First-principles data

Within r2SCAN+rVV10 shifted to the HSE06 gap, tetragonal K2SnCl6 [P4/mnc] is found to have a n_∞ of 1.74, a high-frequency relative permittivity of 3.02, a real part of the complex refractive index at 589 nm of 1.77, a long-wavelength refractive-index anisotropy of 0.005, a Δn at 589 nm of 0.006 and an Abbe's number of 34. Experiment gives K2SnCl6 (I1_1 type, Fm-3m) a refractive index of 1.6574 (at 589 nm).

Within r2SCAN+rVV10, RbBrCl3 [P1, #1] is found to have an energy above the convex hull of 14 meV per atom, a cohesive energy of 2.30 eV/atom and a density ρ of 2.88 g/cm3.

Within r2SCAN shifted to the HSE06 gap, C5A3 (Ca5Al6O14) is found to have a direct absorption onset at α = 1 μm⁻¹ of 6.17 eV, a calculated onset energy in excess of the band gap E_g of 0.18 eV, a direct absorption onset at α = 10 μm⁻¹ of 7.19 eV, a direct optical absorption coefficient α at λ = 589 nm of 0.00 per μm and an ideal solar cell efficiency for a 0.5 μm thick absorber with direct absorption only of 0.0 %.

Within DFT (r2SCAN), LiBi2InO6 [R3, #146] is found to have a calculated energy band gap of 1.29 eV.

Within r2SCAN+U, KScNpCl6 [C2/c, #15] is found to have an EFG tensor eigenvalue V_zz for K of -0.67 ×10²¹ V/m², an asymmetry parameter of the electric field gradient at K of 0.63, a K quadrupolar coupling magnitude of 0.978 MHz, a highest NQR transition frequency for K of 0.520 MHz, an EFG tensor eigenvalue V_zz for Sc of 3.52 ×10²¹ V/m² and an asymmetry parameter of the electric field gradient at Sc of 0.05.

Within hybrid DFT (HSE06), C7H6Cl2N2O [P2_1/c, #14] is found to have a calculated direct gap E_g^dir of 5.00 eV and a calculated E_g (with SOC) of 4.97 eV.

Pd2Pt2Cu5 [P-1, #2] was studied in DFT (r2SCAN), where its real dielectric function ε_1(633 nm) equals -9.8 and its imaginary permittivity ε″ at 633 nm equals 21.

YNiRh2Ga4 [R-3m, #166] was studied in DFT (r2SCAN), where its EFG tensor eigenvalue V_zz for Y equals 2.59 ×10²¹ V/m² and its asymmetry parameter of the electric field gradient at Y equals 0.00.